First-principles data

compound  space group  method  calculated direct band gap [eV]
AuScO2  P63/mmc  HSE  3.01